With r2SCAN+D4, we obtain for BiIrOS2 (Pnma) an E_form of -0.7 eV atom⁻¹.

Calculations on TlBF4 (F-43m, cubic) with DFT (r2SCAN) yield a calculated density of 4.43 g/cm^3, an energy above the lowest-energy combination of other phases of 83 meV/atom and an atomization energy per atom of 4.71 eV atom⁻¹.

With DFT (r2SCAN), we obtain for Zr4Co2In5 (P2/m, monoclinic) an E_form of -0.4 eV atom⁻¹.

Calculations on KBeSbF6 (P21, monoclinic) with DFT (r2SCAN) yield a net spin moment of 0.0 Bohr magnetons per atom.

With DFT-PBE, we obtain for TiFe3N (P4/mmm, tetragonal) a calculated density of 6.80 g/cm^3, an energy above the lowest-energy combination of other phases of 127 meV/atom, an atomization energy per atom of 5.62 eV atom⁻¹ and a N(E_F) of 0.65 per eV per atom.

With DFT (r2SCAN), we obtain for BeGa3SbTe4 (P1) a net spin moment of 0.0 Bohr magnetons per atom.

Calculations on Al3SbSe4 (P21/m) with DFT (r2SCAN) yield a clamped-ion permittivity ε_∞ computed with the r2SCAN functional of 5.88.

With hybrid DFT (HSE06), we obtain for cubic Zn(CN)2 (P-43m, cubic) a calculated electronic band gap of 7.7 eV.